Simulation summary

Fr1 Li1 Se1 Te1 Zn1 (C222<sub>1</sub>, #20); DFT-r2SCAN; total (electronic + ionic) dielectric constant 9.9
Br4 K2 Na1 Rb1 (P2/m, #10), (001) biaxial strain, ε = +3%; r2SCAN+D3(BJ)-ATM; total (electronic + ionic) dielectric constant 7.0